DFT (PBE) gives GeSiO₄ (Cmmm) (under biaxial strain of +1.6% in the (001) plane) a lowest optical phonon frequency at Γ (imaginary shown as negative) of 187.5 cm⁻¹.
DFT (PBEsol) predicts that cubic boron phosphide ((001) in-plane biaxial strain of +2.25%, no out-of-plane cell relaxation) has a lowest optical phonon frequency at Γ (imaginary shown as negative) of 787.2 cm⁻¹.
GFN1-xTB (tight binding) gives PbGe₇ (P3m1) a lowest optical phonon frequency at Γ (imaginary shown as negative) of 27.78 cm⁻¹.
SevenNet-0+D3(BJ) (machine-learned potential) predicts that Cu2GaScO4 (P-3m1) has a lowest optical phonon frequency at Γ (imaginary shown as negative) of 36.24 cm⁻¹.
GFN1-xTB (tight binding) predicts that GeSi₃ (Pmn2₁) ((001) in-plane biaxial strain of +1.5%, no out-of-plane cell relaxation) has a lowest optical phonon frequency at Γ (imaginary shown as negative) of 85.81 cm⁻¹.
MACE-MPA-0+D3(BJ) (machine-learned potential) predicts that YGaN2 (I41/amd) (on the lattice of YInN2) has a lowest optical phonon frequency at Γ (imaginary shown as negative) of -232.0 cm⁻¹.
SevenNet-0 (machine-learned potential) gives ZrWN (P3m1) a lowest optical phonon frequency at Γ (imaginary shown as negative) of 99.37 cm⁻¹.
SevenNet-0 (machine-learned potential) predicts that ScGaAlN₃ (I4mm) has a lowest optical phonon frequency at Γ (imaginary shown as negative) of -95.65 cm⁻¹.
MACE-MPA-0 (machine-learned potential) gives InCu2GaO4 (P-3m1) a lowest optical phonon frequency at Γ (imaginary shown as negative) of 44.72 cm⁻¹.
MACE-MPA-0 (machine-learned potential) predicts that rock-salt ScSe (Fm-3m) (+1.6% uniaxial strain along [111]) has a lowest optical phonon frequency at Γ (imaginary shown as negative) of 190.2 cm⁻¹.
PET-OMAD-S (machine-learned potential) predicts that GaAlAsSb (P3m1) (+1.6% uniaxial strain along [0001], other dimensions held) has a lowest optical phonon frequency at Γ (imaginary shown as negative) of 55.19 cm⁻¹.
DFT (PBE) predicts that Na₂LiF₃ (P3̄m1) (under biaxial strain of -2% in the (0001) plane) has a lowest optical phonon frequency at Γ (imaginary shown as negative) of 128.3 cm⁻¹.
DFT (PBE) predicts that L12 ScPt₃ (Pm3̄m) has a lowest optical phonon frequency at Γ (imaginary shown as negative) of 116.4 cm⁻¹.
GFN1-xTB (tight binding) gives GaB₃N₂P₂ (Pmm2) (remark: doubtful: it relaxed to a cell whose proportions differ from the given one's by over 8%) a lowest optical phonon frequency at Γ (imaginary shown as negative) of -225.8 cm⁻¹.
DFT-LDA predicts that spinel cadmium aluminate has a lowest optical phonon frequency at Γ (imaginary shown as negative) of 138.2 cm⁻¹.
PBE+D3(BJ) gives trigonal Te (P3221) a lowest optical phonon frequency at Γ (imaginary shown as negative) of 82.26 cm⁻¹.